Co3Ni3Pt2 in R3m by PBEsol -> net magnetization 0.99 μB per atom
monoclinic Cd1 Pb2 Se1 Sn3 Te5 in Cm by PBEsol -> cell volume per atom 30.4 A^3/atom
rhombohedral Al1 Cu2 Pd4 Y1 in R-3m by PET-OMAD-S (machine-learned potential) -> lowest zone-centre optic mode frequency (negative when imaginary) 76.81 cm-1
trigonal Cd3 S3 Te1 Zn1 in P3m1, 3 GPa by r²SCAN0 -> calculated minimum direct band gap 1.608 eV